Calculated properties

## Ti4AgAu3Zn8 (I4/mmm)
PBEsol results
remark: doubtful: the cell and its end members may not have kept one structure
mixing enthalpy with respect to P4/mmm TiAuZn2 and P4/mmm TiAgZn2: 2.391 meV per atom